Computed values

According to PBEsol on HSE06 geometries, a titanium-on-indium substitution paired with an oxygen interstitial in c-In2O3 (charge +2, spin 1/2, on the In site with 6 O at a mean 2.19 Å, about C1 symmetry, nucleus: In with 6 O at 2.13 to 2.24 Å, 4.94 Å from the atom with the most spin) (remark: the isotropic part lacks core polarization) has a ¹¹⁵In isotropic hyperfine constant of -11.1 MHz and an anisotropic ¹¹⁵In hyperfine interaction constant b (A∥ = a + 2b) of 0.82 MHz.